compound	system	theory	remark	optical (conductivity) effective mass of electrons [m₀]	bare plasma frequency ωp [eV]
InAlP2 in space group P-4m2 doped to 1.4×10²¹ cm⁻³ with S on the P sublattice (6.25% of sites)	ordered alloy, periodic array of neutral dopants, at the undoped r2SCAN lattice, no spin-orbit coupling	DFT (r2SCAN)	the same calculation in HSE06 missed its lab check; the sampled k-points may miss some valleys	0.444	2.06
3C-SiC (F-43m) with Se on 3.12% of the Si sites (1.5×10²¹ cm⁻³)	periodic array of neutral dopants, at the undoped r2SCAN lattice, site symmetry -43m, no spin-orbit coupling	LAK on r²SCAN geometries	the same calculation in HSE06 missed its lab check; another form is close in energy, and other methods may prefer it; the mass is rough, as the band is strongly mixed	0.552	2.75